Calculated properties

rock-salt magnesium oxide, complex formed by interstitial hydrogen and interstitial hydrogen, defect charge of 0 by r²SCAN (remark: such values missed their lab check, which had only other elements; the frozen core may make Mg's shifts 10 to 20% too large) => initial-state Mg 2p BE shift vs. the perfect crystal (avg. of 3 atoms, 1.9 Å from defect center) 0.42 eV, initial-state Mg 2p BE shift vs. pristine bulk (one atom, 2.6 Å from defect center) 0.18 eV, initial-state Mg 2p BE shift vs. the perfect crystal (avg. of 3 atoms, 2.9 Å from defect center) -0.22 eV